Calculated properties

With GGA-PBEsol, we obtain for Zn5CdMg2O8 (#8) (ε_biax = -1% in the (001) plane) an orientationally averaged effective hole mass (harmonic average) of 0.678 m_0, a strain energy per atom of 1.285 meV per atom and an average in-plane normal stress (+ tensile, − compressive) of -1.543 GPa.
Calculations on Zr3HfO8 (#121) (ε_biax = -0.75% in the (110) plane) with GGA-PBEsol (remark: doubtful) yield an orientationally averaged effective hole mass (harmonic average) of 1.601 m_0.